Calculated properties

formula, case, theory, remark, "valence-band edge referenced to that of the wurtzite film, with anion-site alignment [eV]", CBM relative to the wurtzite film's CBM (anion-aligned) [eV]
"AlN, layered hexagonal, buckling suppressed by constraint, cation-site dopants Mg (8.33%) and Hf (8.33%)", "epitaxially strained to the (0001) plane of the wurtzite phase at -3% biaxial strain, single Al40Mg4Hf4N48 SQS", HSE06 on r²SCAN+rVV10 geometries, not checked against measurements, 1.28, 0.56
"GaN, layered hexagonal, buckling suppressed by constraint, cation-site dopants Zn (16.7%) and Zr (16.7%)", "epitaxially strained to the (0001) plane of the wurtzite phase at +2% biaxial strain, single Ga32Zn8Zr8N48 SQS", HSE06 on r²SCAN+rVV10 geometries, not checked against measurements, 0.29, 0.26